Computed values

Formula	Symmetry	Case	Theory	Remark	Result
triclinic ordered GaTe₀.₁₂₅Se₀.₆₂₅S₀.₂₅	No. 1	Cd-on-Ga substitution (site 6 of 8), 1 of 16 replaced	DFT-LDA	doubtful: the moment doesn't fit the electron count, so bands are partly filled on this k-mesh	net spin moment of the cell 0.511 μB; largest spin moment on one atom 0.029 μB
rhombohedral strontium scandium rhodium oxide Sr₃ScRhO₆	No. 167	La-on-Sr substitution, 1 of 12 replaced	r2SCAN meta-GGA	-	net spin moment of the cell 1 μB; largest spin moment on one atom 0.355 μB
CdZn3S2Te2	P3m1	As substituting for Te (site 1 of 2), 1 in 8	DFT-LDA	doubtful: the moment doesn't fit the electron count, so bands are partly filled on this k-mesh	net spin moment of the cell 0.527 μB; largest spin moment on one atom 0.130 μB
Heusler MnCo₂Sn	-	Bi-on-Sn substitution, 1 of 8 replaced	BEEF-vdW	doubtful	net spin moment of the cell 41.18 μB
tetragonal gallium telluride Ga₂Te₅	No. 87	Sc-on-Te substitution (3-fold site), 1 of 20 replaced	DFT-LDA	-	net spin moment of the cell 0.987 μB; largest spin moment on one atom 0.189 μB
InSe2	-	neutral Se vacancy (next to 3 In) in a sheet, 24-atom cell	DFT (PBEsol)	doubtful	net spin moment of the cell 0.432 μB; largest spin moment on one atom 0.048 μB
Cs2InCrBr6	Fm-3m	neutral O interstitial, 30-atom cell	DFT-LDA	not the ground state	net spin moment of the cell 11 μB; largest spin moment on one atom 4.091 μB
rhombohedral Na₂CaGeBr₆	No. 146	Te-on-Br substitution (site 1 of 2), 1 of 18 replaced	r2SCAN+D3(BJ)	-	net spin moment of the cell 1 μB; largest spin moment on one atom 0.528 μB
RaCdSbF	P4/nmm	neutral Cd-on-Sb antisite, 32-atom cell	r2SCAN+rVV10	doubtful	net spin moment of the cell 1 μB; largest spin moment on one atom 0.168 μB
hexagonal radium thorium nitride RaThN₂	No. 194	neutral Th vacancy, 32-atom simulation cell	r2SCAN+D3(BJ)-ATM	-	net spin moment of the cell 4 μB; largest spin moment on one atom 0.537 μB
orthorhombic CdSO₄	No. 63	N-on-O substitution (2-fold site), 1 of 24 replaced	r2SCAN meta-GGA	-	net spin moment of the cell 1 μB; largest spin moment on one atom 0.550 μB
Bi2Se2ClI	P3m1	S substituting for I, 1 in 4	SCAN	-	net spin moment of the cell 1 μB; largest spin moment on one atom 0.254 μB
majindeite (Mg₂Mo₃O₈)	-	Mn-on-Mo substitution, 1 of 6 replaced	r2SCAN+rVV10	doubtful: a label or description may not fit the structure that was computed	net spin moment of the cell 1 μB; largest spin moment on one atom 1.950 μB
K2IrF6	P-3m1	neutral F interstitial, 27-atom cell	DFT-LDA	-	net spin moment of the cell 2 μB; largest spin moment on one atom 0.651 μB
tetragonal ordered Sn₀.₁Si₀.₉	No. 82	neutral Si self-interstitial, 30-atom simulation cell	MS1	doubtful: the moment doesn't fit the electron count, so bands are partly filled on this k-mesh	net spin moment of the cell 0.591 μB; largest spin moment on one atom 0.075 μB
monoclinic calcium palladium fluoride CaPdF₅	No. 15	O-on-F substitution (site 1 of 3), doped with 3.33% oxygen	DFT (PBEsol)	doubtful: a missing or small moment may come from starting with too little spin, or none	net spin moment of the cell 1 μB; largest spin moment on one atom 0.267 μB